r2SCAN+rVV10 gives C14H10MnN6O4 (space group Cc) a Bader partial charge averaged over Mn sites of 1.56 e, a Bader partial charge averaged over C sites of 0.36 e, a Bader partial charge averaged over O sites of -1.27 e, a Bader partial charge averaged over N sites of -0.55 e and a Bader partial charge averaged over H sites of 0.17 e.
r²SCAN predicts that tetragonal TiV5W4 (space group P4/mmm) has a Bader partial charge averaged over Ti sites of 0.75 e, a Bader partial charge averaged over V sites of 0.51 e and a Bader partial charge averaged over W sites of -0.83 e.